Computed values

| compound | case | functional | remark | initial-state Zn 1s core-level binding energy shift relative to the Zn average in the defect-free film [eV] | initial-state Zn 1s core-level binding energy shift relative to the same atom in the defect-free structure [eV] |
|---|---|---|---|---|---|
| amorphous Ga-Zn oxide (Ga:Zn = 1:5) | Zn atom (neighbours O at 1.92 and 2.05 Å; H at 1.77 Å; nearest metal Zn at 2.35 Å; 1.53 Å from the defect) at an O vacancy with one H 2.6 Å away (charge -1; as H on metal; the missing O was bonded to 1 Ga and 2 Zn; the metals nearest to the vacant site are Zn at 1.4 Å, Zn at 1.5 Å, Zn at 1.8 Å, Ga at 2.5 Å and Zn at 2.9 Å) | DFT-r2SCAN | not checked against measurements; a learned potential made the glass; it may ionize in a larger cell; metals trap two of the electrons, and in HSE06 such forms are almost never as stable as charge +1; without the cell's charged background, about 0.2 eV higher per unit of positive charge; with the core hole its sign may differ | 1.27 | 1.23 |
| a-GaZnO (Ga:Zn = 1:1) | Zn atom (bonded to 4 O; 3.11 Å from the defect) at interstitial H (charge -1; as H on metal; nearest metals Ga at 1.6 Å, Zn at 2.2 Å, Ga at 2.5 Å, Zn at 2.9 Å and Zn at 3.0 Å) | DFT-r2SCAN | not checked against measurements; a learned potential made the glass; usually not the lowest form at this charge; without the cell's charged background, about 0.2 eV higher per unit of positive charge; with the core hole its sign may differ | 0.14 | 0.25 |
| amorphous In-Ga-Zn-O (In:Ga:Zn = 1:2:1) | Zn atom (bonded to 4 O; 3.25 Å from the defect) at an O vacancy (charge +2; the missing O was bonded to 2 Ga and 1 Zn; nearest metals Ga at 1.9 Å, Zn at 2.3 Å, Ga at 2.6 Å, Zn at 3.2 Å and Zn at 3.2 Å) | DFT-r2SCAN | not checked against measurements; a learned potential made the glass; without the cell's charged background, about 0.2 eV higher per unit of positive charge; with the core hole its sign may differ | 0.19 | -0.12 |
| a-GaZnO (Ga:Zn = 1:2) | Zn atom (bonded to 4 O; 3.26 Å from the defect) at interstitial H (charge -1; as H on metal; nearest metals Zn at 1.7 Å, Zn at 1.8 Å, Zn at 1.9 Å, Zn at 2.6 Å and Zn at 3.3 Å) | DFT-r2SCAN | not checked against measurements; a learned potential made the glass; usually not the lowest form at this charge; without the cell's charged background, about 0.2 eV higher per unit of positive charge; with the core hole its sign may differ | -0.49 | -0.08 |